DFT results

orthorhombic TiNb2Mo3 (Cmmm, no. 65) by DFT-r2SCAN => energy of formation -0.1 eV/atom
orthorhombic NbRuO4 (Cmmm, no. 65), 1 + 1 superlattice by RPA@r2SCAN => energy of formation -1.9 eV/atom
BaPbTi2S6 (P4/mmm), 1 + 1 superlattice by WC (remark: doubtful: it includes the strain energy of another functional's geometry) => energy of formation -1.3 eV/atom
trigonal Zr3Ti3CN2 (P-31m, no. 162), 2 + 2 superlattice by MACE-MPA-0 (machine-learned potential) => energy of formation -1.0 eV/atom
tetragonal ordered CaMo0.5W0.5O4 (I-4, no. 82), 1 + 1 superlattice by DFT-r2SCAN => energy of formation -2.8 eV/atom
monoclinic YBiO4 (C2/c, no. 15) by DFT-PBEsol => energy of formation -2.1 eV/atom
monoclinic Ba2SbSnP (P21/m, no. 11) by DFT-r2SCAN => energy of formation -1.0 eV/atom
MgPbP2 (I-42d) by rSCAN => energy of formation -0.2 eV/atom
orthorhombic NiPtGe4 (P21212, no. 18), 2 + 2 superlattice by DFT-HSE06 => energy of formation -0.3 eV/atom
orthorhombic Hf2V2FeRuNi2 (Pmm2, no. 25), 1 + 1 superlattice by DFT-r2SCAN => energy of formation -0.2 eV/atom
TlAlPAs (Pmm2) by DFT-PBEsol => energy of formation -0.1 eV/atom
tetragonal MnFePt2Ni4 (P-4m2, no. 115), 2 + 2 superlattice by DFT-PBEsol => energy of formation -0.1 eV/atom
Pb2Sn2TeSSe2 (Cm), 2 + 2 superlattice by optB88-vdW (remark: doubtful: it includes the strain energy of another functional's geometry) => energy of formation -0.5 eV/atom
triclinic ordered SnBiTe1.5Se1.5 (P-1, no. 2), 2 + 2 superlattice by DFT-HSE06 (remark: doubtful: it includes the strain energy of another functional's geometry) => energy of formation -0.3 eV/atom
tetragonal CoFeAl4 (P4/mmm, no. 123) by DFT-PBEsol => energy of formation -0.4 eV/atom
Zr3Pb (P63/mmc) by PET-OMat-S (machine-learned potential) => energy of formation -0.2 eV/atom